Simulation summary

Co₅Si (space group Cmmm, No. 65), spins alternating (100) planes / MGGAC / net magnetic moment μ 0.0 μB/atom